Simulation summary

| Crystal | Space group | Case | observed | Functional | Remark | E_form [eV/atom] |
|---|---|---|---|---|---|---|
| AsCs5KSb | P3m1 | 2 + 2 superlattice | - | DFT-PBEsol | - | -0.34 |
| Ba2CoGe | R3m | - | - | DFT (r2SCAN) | - | -0.16 |
| NNbTaZr | P21/m | 2 + 2 superlattice | - | DFT-PBEsol | - | -0.95 |
| Hf3Nb3Si2 | R32 | 1 + 1 superlattice | - | DFT-PBEsol | - | -0.32 |
| NbAs2 | C2/m | - | - | MACE-MPA-0 (machine-learned potential) | - | -0.55 |
| InBAl4P2Sb4 | Pmm2 | 1 + 1 superlattice | - | PET-OMat-S (machine-learned potential) | - | -0.04 |
| A-type yttrium(III) oxide | - | - | Y2O3 (Ia-3): formation enthalpy = -1905.3 kJ/mol (298 K) | DFT-PBEsol | - | -3.65 |
| Al5Mo | P6322 | - | - | AM05 | doubtful: it includes the strain energy of another functional's geometry | -0.24 |
| NbNi | Pmma | - | NbNi (phase not stated): formation enthalpy = -45.2 kJ/mol | revTPSS | doubtful: it includes the strain energy of another functional's geometry | -0.15 |
| chromium diarsenide | P63/mmc | - | - | DFT (r2SCAN) | - | 0.05 |
| CoRu2Sb | P4/mmm | - | - | PET-OMat-S (machine-learned potential) | not the ground state | 0.23 |
| As2Cu3Y | P-3m1 | - | - | PET-MAD-S 1.6 (machine-learned potential) | - | -0.57 |